Calculated properties

| formula | space group | case | method | median heat-carrier MFP [nm] | v_median of heat-carrying phonons [km/s] | median relaxation time of heat-carrying phonons [ps] |
|---|---|---|---|---|---|---|
| Fe₅SiB₂ | I4/mcm | T = 300 K | DFT-r2SCAN | 49 | 3.7 | 14 |
| RuBiBaO₆ | P312 | T = 300 K | DFT-r2SCAN | 21 | 2.1 | 11 |
| hexagonal diamond Si | - | T = 600 K | DFT-r2SCAN | 110 | 4.7 | 21 |
| NbCa₃N₃ | Cmcm | T = 600 K | DFT-r2SCAN | 13 | 3.6 | 3.2 |
| ScPrO₃ | Pnma | T = 300 K | DFT-r2SCAN | 80 | 3.3 | 20 |
| YLiSiO₄ | P2₁/c | T = 600 K | DFT-r2SCAN | 17 | 3.4 | 4.0 |
| PdTe₂ | P-3m1 | T = 300 K | r2SCAN+rVV10 | 23 | 1.7 | 12 |
| WOF₃ | P2₁2₁2₁ | T = 300 K | r2SCAN+U | 19 | 1.9 | 9.8 |